First-principles data

crystal; space group; system; theory; remark; net moment [μB per atom]
Co2AgCu4; C2/m; (100) surface, 5.3 Å film; vdW-DF-C09; -; 0.51
AuNi (001); C2/m, monoclinic; 12.9 Å film; vdW-DF-C09; -; 0.21
LaEuVPO8; I-4m2; -; MS2; -; 0.50
lithium iron(III) oxide (11-20); R-3m, rhombohedral; 8.4 Å film; r²SCAN; -; 1.10
FeAl; Pm-3m; (110) surface, 10.1 Å film; LDA; -; 0.55
NiPdCo2 (11-20); R-3m, rhombohedral; 5.1 Å film; PBEsol; -; 1.12
Li2MnCoAs2; P-4m2; (001) surface, 12.4 Å film; PBE; doubtful; 0.26
Sn4Ni5Co3V4; P-43m, cubic; -; PBE; -; 0.02